DFT results

Calculations on the (100) facet of CaF2 (calcium fluoride) (Fm-3m) (fluorite-type structure, 16.3 Å slab, stepped termination in a 3.84 × 7.69 Å cell, F atom 2.46 Å below the outermost atom) with r²SCAN (remark: may depend on the slab's thickness) yield a net Bader charge of -0.85 e and a closest F-Ca contact of 2.322 Å.
With LC-ωPBE-D3(BJ)/SMD//B3LYP-D4, we obtain for the aqueous cleavage of the In-N bond of InF2(H2O)-NHIn(OH)2(H2O) (a cluster model of InN) by acid hydrolysis with H3O⁺ (3 further explicit waters, etchant at 1 mol/L, hydrolysis) (remark: this method missed its lab check; includes the metal's uptake of water; the metal may hold too few waters; forms with a further bridge, which can be much lower, were left out) a relative Gibbs energy of the pre-reactive complex (25 °C, separated reactants as zero) of -68.4 kJ/mol, a relative free energy of the transition state with respect to the separated reactants, In-N scission and H transfer at 25 °C of 9.4 kJ/mol and a Gibbs energy ΔG of the post-reactive complex relative to the reactants at infinite separation (25 °C) of -70.2 kJ/mol.
Calculations on a C atom (bonded to 3 H and Ga; one of 3 alike) of intact adsorbed GaMe3 on TiO2(001) (anatase, hydroxylated, terminal OH at 4.7 nm⁻²) (adsorption density 0.78 nm⁻²) with PBEsol ΔSCF on r2SCAN+rVV10 geometries (remark: its lab check passed, but had no case like this; the real surface's full reconstruction is left out) yield a binding energy Eb of the carbon 1s level with respect to the vacuum level of the surface without adsorbates (calibrated to one measured line) of 288.61 eV.
Calculations on the O atom (of those within 4 Å) whose 1s level changes most at an O vacancy (charge +2) in amorphous In-Ga-Zn oxide (In:Ga:Zn = 4:2:3) with HSE06 ΔSCF on r2SCAN geometries (remark: not checked against measurements; a learned potential made the glass; without the cell's charged background, about 0.2 eV higher per unit of positive charge; some sites aren't minima in HSE06; some sites include a lasting rearrangement of the glass) yield an average O 1s chemical shift from the mean oxygen binding energy in the defect-free film (24 sites) of 0.46 eV, an O 1s core-level binding energy shift relative to the O average in the defect-free film (minimum over 24 sites) of -1.03 eV, a ΔBE(O 1s) relative to the O mean in the defect-free film (max of 24 sites) of 1.54 eV, an O 1s core-level shift (CLS) averaged over the 5 sites with 2 In, 1 Ga and 1 Zn as bonded neighbours, referenced to the mean O binding energy in the defect-free film of 0.71 eV and a mean O 1s core-level binding-energy shift over the 3 sites bonded to 3 In (relative to the O mean in the defect-free film) of 0.01 eV.
Calculations on a S–Cu defect pair (S(O)–Cu(i)) in m-hafnium oxide (charge 0, spin 1/2, on the O site with 3 Hf at a mean 2.08 Å, about C1 symmetry, nucleus: Hf with 7 O at 2.08 to 2.25 Å and 1 Cu at 2.84 Å, 2.84 Å from the atom with the most spin) with PBEsol on HSE06 geometries (remark: this charge is never the stable one) yield a local spin population from Voronoi analysis of 0.075 electrons.
With r2SCAN on HSE06 geometries, we obtain for a Ca–N defect pair (Ca(Y)–N(O)) in cubic yttrium oxide (charge +1, spin 1/2, on the Y site with 6 O at a mean 2.28 Å, about C1 symmetry, nucleus: Y with 5 O at 2.21 to 2.33 Å and 1 N at 2.61 Å, 2.61 Å from the atom with the most spin) (remark: the isotropic part lacks core polarization) an isotropic hyperfine constant a of yttrium-89 of -9.58 MHz and an A_dip(⁸⁹Y) (A∥ = A_iso + 2A_dip) of -2.43 MHz.
Calculations on Si–N bond cleavage in Si(CH2SiH3)(OH)2-NHSiH3 (a cluster model of SiCN) by H3PO4 together with H3O⁺ in aqueous solution (3 extra explicit H2O, [preassociated etchant] = 1 M, associative mechanism) with r2SCAN-D4/SMD//B3LYP-D4 (remark: this method missed its lab check) yield a relative Gibbs energy of the pre-reactive complex (25 °C, separated reactants as zero) of 10.6 kJ/mol, a free energy of the Si–O bond-forming transition state TS1 relative to the isolated reactants at 25 °C of 40.4 kJ/mol, a ΔG(INT) vs. separated reactants (adduct, 25 °C) of 11.4 kJ/mol and a Gibbs energy ΔG of the post-reactive complex relative to the reactants at infinite separation (25 °C) of -51.0 kJ/mol.
With HSE06 on r2SCAN geometries, we obtain for an In atom (bonded to 5 O at 2.09 to 2.25 Å) in amorphous In-Zn-O with In:Zn = 1:5 (defect-free, melt-quenched sample 3) (remark: such values missed their lab check, which had only other elements; a learned potential made the glass; the sign means little, as η is near 1) a ¹¹⁵In C_Q of 259 MHz.
Calculations on a zero-bias junction of FE Hf0.5Zr0.5O2(001) (Pca2_1) with Ti-terminated TiN(111) on both sides (8 cation planes thick, ordered alloy, rock-salt TiN strained to fit the film, abrupt single-domain model, polarization counted from cubic fluorite, with 1/2 O added and 1/2 H added for each outermost cation at its top interface, polarized toward the top interface, at the interface that the polarization points toward) with r2SCAN+rVV10 (remark: not checked against measurements; the film reconstructed here) yield a 2D density of Zr(film)···Ti(electrode) close contacts of 11.4 per nm², a minimum Zr(film)–Ti(electrode) interatomic distance d_min of 2.88 Å, an avg. contact length, film Zr to electrode Ti of 3.35 Å, a 2D density of Hf(film)···Ti(electrode) close contacts of 11.4 per nm², a minimum Hf(film)–Ti(electrode) interatomic distance d_min of 3.00 Å and an avg. contact length, film Hf to electrode Ti of 3.24 Å.
Calculations on an As–Be defect pair (As(N)–Be(Ga)) in alpha-gallium nitride (charge 0, spin 1/2, about Cs symmetry, nucleus: Ga with 3 N at 1.92 to 1.93 Å and 1 As at 2.30 Å, 2.3 Å from the atom with the most spin) with PBEsol on HSE06 geometries yield a CQ(⁶⁹Ga) of 12.2 MHz and a local spin population from Voronoi analysis of 0.016 electrons.
With RPBE + a Boltzmann size-effect model, we obtain for Ta3B4 (Immm) (single-crystalline, specularity parameter p = 0, average over crystal orientations) (remark: not checked against measurements; its bulk resistivity comes from a calculation that missed its lab check) a thin-film resistivity at 295 K and 5 nm thickness of 20.6 micro-ohm cm, a thin-film resistivity at 295 K and 10 nm thickness of 15.7 micro-ohm cm, a thin-film resistivity at 295 K and 20 nm thickness of 13.0 micro-ohm cm and a thin-film resistivity at 295 K and 50 nm thickness of 11.4 micro-ohm cm.
Calculations on a S–S defect pair (S(O)–S(O)) in wurtzite zinc oxide (charge +1, spin 1/2, about Cs symmetry, nucleus: S with 4 Zn at 2.27 to 2.34 Å, part of the defect and with the most spin, mean of 2 alike) with r2SCAN on HSE06 geometries (remark: this charge is never the stable one) yield a ³³S nuclear quadrupole coupling constant of -14.1 MHz and a local spin population from Voronoi analysis of 0.274 electrons.
Calculations on a bilayer of H-MoSTe (S-Mo-Te from the bottom) in AbA AcA stacking (sites lettered from the bottom, anions in capitals) with HSE06-D3(BJ) on r2SCAN+rVV10 geometries (remark: not checked against measurements; rough, as the gap is nearly or fully closed; sensitive to the layer spacing, which this method didn't relax) yield an energy difference ΔE with respect to the AbA BaB stacking order of 143.85 meV per unit cell.
Calculations on an In atom (bonded to 6 O; 3.88 Å from the defect) at an O vacancy with one H 2.6 Å away (charge -1; as H on metal; the missing O was bonded to 3 In and 1 Zn; the metals nearest to the vacant site are In at 1.8 Å, Zn at 2.3 Å, In at 2.3 Å, In at 2.6 Å and Zn at 2.8 Å) in amorphous InGaZnO_x (In/Ga/Zn molar ratio 2/1/3) with LAK on r2SCAN geometries (remark: such values missed their lab check, which had only other elements; a learned potential made the glass; it may ionize in a larger cell; metals trap two of the electrons, and in HSE06 such forms are almost never as stable as charge +1) yield a ¹¹⁵In C_Q of 226 MHz.
With r²SCAN, we obtain for Al_Ga with added F near the a-HfO2/a-InGaZnO4 interface (2.9 Å into the a-InGaZnO4 from interface 1) (remark: one site in one model; its depth differs with its charge; not checked against measurements) a passivation reaction energy at the midgap Fermi level of amorphous InGaZnO4, chemical potential set by F2 molecules (negative if exothermic) of -2.10 eV and an E_reaction (passivation by HF, −1/2 H2) at EF = E_midgap of a-InGaZnO4, negative for exothermic of 0.72 eV.
Calculations on a Mo–O defect pair (Mo(In)–O(i)) in bixbyite indium oxide (Ia-3) (lowest-energy configuration for each charge state) with r²SCAN (remark: not checked against measurements) yield a (+/3+) CTL above the VBM of 0.32 eV, a pressure coefficient of the (+3/+1) transition level relative to the valence band maximum of -16 meV/GPa and a pressure coefficient of the (+3/+1) transition level relative to the conduction band, as depth below the CBM of 50 meV/GPa.
With GGA-PBEsol, we obtain for the band of the bend of OH bonded to Si (the highest in wavenumber of 3 such; one mode per cell) at the reacting site before the step Mg-O-H* + HfCl4 → Mg-O-HfCl3* + HCl (earlier: MgCp2 binds at O-H and loses Cp as CpH, then H2O replaces the grafted group's Cp with OH, releasing CpH) on (101)-oriented alpha-cristobalite SiO2 with 4.9 Q3 Si-OH surface sites per nm² (1.6 nm² surface cell) (remark: such values missed their lab check in r2SCAN+rVV10; other bonds also changed, which the equation doesn't show) a vibrational frequency in the harmonic approximation of 1068 cm-1.
With rev-vdW-DF2, we obtain for the elementary step Al(CH3)* → Al* + CH3* on the (100) surface of rhodium (remark: this method puts whole depositions too far uphill) an energy of reaction with all species adsorbed separately of 0.23 eV.
Calculations on an In atom (bonded to 5 O; 3.90 Å from the defect) at an O vacancy holding two H (charge 0; as two H on metals; the missing O was bonded to 2 In and 2 Zn; nearest metals Zn at 1.8 Å, In at 2.2 Å, In at 2.4 Å, Zn at 2.6 Å and Ga at 3.3 Å) in amorphous InGaZnO_x (In/Ga/Zn molar ratio 1/1/2) with LAK on r2SCAN geometries (remark: such values missed their lab check, which had only other elements; a learned potential made the glass) yield a ¹¹⁵In C_Q of -212 MHz.
With r2SCAN+rVV10, we obtain for an O dangling bond backed by a single Al near the interface of amorphous Al2O3 deposited on monolayer WSe2 (1.1 Å into the amorphous Al2O3 from interface 2, total charge 0, reaction: O-H → bare O + H on a nearby anion) (remark: one path at one site in one model; only H's modes are counted, with one too many at the saddle; not checked against measurements) a zero-point energy contribution to the forward reaction barrier for hydrogen (¹H) of -0.106 eV, a ΔE_ZPE‡ (forward, D) of -0.075 eV, a ΔZPE of the reverse barrier with hydrogen of -0.086 eV, a ZPE(transition state) − ZPE(final state) for deuterium of -0.061 eV, a ZPE correction to the reaction energy (H) of -0.019 eV and a zero-point vibrational energy (ZPVE) correction to the energy of reaction, deuterium case of -0.014 eV.
Calculations on tetragonal (P42/nmc) HfO2 co-doped with 3.12 at.% Ba and 6.25 at.% Ta (cation basis) (σ = 0, single SQS configuration, Hf29Ta2BaO64) with GGA-PBEsol (remark: not checked against measurements; the tetragonal cell is distorted, and is tetragonal only on average) yield a shortest cell edge in the pseudocubic setting of 5.091 Å, a length of the middle pseudocubic axis of 5.093 Å and a long-axis lattice parameter of the pseudocubic cell of 5.155 Å.
With r2SCAN ΔSCF, we obtain for a Ca–La defect pair (Ca(Al)–La(Al)) in corundum (alumina) (charge -1, atom: Al with 6 O at 1.78 to 2.04 Å, 3.0 Å from the defect) (remark: such values missed their lab check, which had only other elements) a ΔEB(Al 2p) relative to the perfect crystal of -0.62 eV, an initial-state contribution to the Al 2p core-level shift relative to the perfect crystal of -0.58 eV and a core-hole screening component of the aluminum 2p XPS chemical shift vs. the defect-free crystal of -0.04 eV.
With r²SCAN, we obtain for a Ga atom (neighbours O at 1.84, 1.84 and 1.89 Å; H at 1.60 Å; nearest metal Ga at 3.07 Å; 1.6 Å from the defect) at an O vacancy holding one H (charge 0; as H on metal; the missing O was bonded to 1 In, 1 Ga and 1 Zn; nearest metals Ga at 1.7 Å, Zn at 2.2 Å, In at 2.3 Å, Ga at 2.8 Å and Ga at 3.3 Å) in low-density amorphous InGaZnO4 (5.53 g/cm³) (remark: a learned potential made the glass; it may ionize in a larger cell; this form is never the stable one in HSE06) a s-orbital spin population in the atom's PAW sphere of 0.014 electrons, a l = 1 projected spin population in the atom's PAW augmentation sphere of 0.019 electrons and a d component of the site-projected spin magnetisation (PAW sphere) of 0.002 electrons.
Calculations on an As–N defect pair (As(Si)–N(i)) in silicon-I (net magnetization 1 μB (q = +1), 0 μB (q = 0)) with r²SCAN (remark: one charge is never the lowest (negative U); one charge would lose its carrier to a band; such values missed their lab check) yield an effective harmonic phonon energy of the q = +1 potential energy curve in the +1/0 configuration coordinate diagram of 18 meV, a Franck–Condon relaxation energy in charge state 0 after a vertical transition from charge state +1 of 0.38 eV, a S (q = 0, from the q = +1 geometry) of 12, an effective harmonic phonon energy of the q = 0 potential energy curve in the +1/0 configuration coordinate diagram of 30 meV and a PL FWHM (0 K, electron capture, initial charge +1) of 0.21 eV.